DFT results

LuCoMnSi2(100) surface (I-4m2), film thickness 3.9 Å | DFT (PBE) | N(E) within ~0.2 eV of E_F: 0.790 states/eV per atom | spin polarization near E_F: -20.85 % | largest atomic spin magnetic moment: 3.185 μ_B
Si3CGe2(11-20) surface (P3m1), film thickness 9.1 Å | DFT (PBEsol) (remark: doubtful) | N(E) within ~0.2 eV of E_F: 0.163 states/eV per atom
AgAuPdSn(100) surface (Pmn21), film thickness 4.7 Å | DFT (PBEsol) | N(E) within ~0.2 eV of E_F: 0.480 states/eV per atom
HfTaSi(010) surface (Pnma), film thickness 3.6 Å | DFT (PBEsol) | N(E) within ~0.2 eV of E_F: 0.768 states/eV per atom
zirconium(IV) telluride (P-3m1), 2D sheet, 2L | PBE+D3(BJ) | N(E) within ~0.2 eV of E_F: 0.319 states/eV per atom
ordered Zr0.5Ti0.5Si (P21/m) | DFT (r2SCAN) | N(E) within ~0.2 eV of E_F: 0.262 states/eV per atom
NbPS(001) surface (Immm), film thickness 12.0 Å | DFT (r2SCAN) | N(E) within ~0.2 eV of E_F: 0.291 states/eV per atom
TiNbO4, (100)-cut slab, ~10 Å slab cut parallel to the {110} planes of the tetragonal parent structure | DFT (PBE) (remark: doubtful: a missing or small moment may come from starting with too little spin, or none) | N(E) within ~0.2 eV of E_F: 0.427 states/eV per atom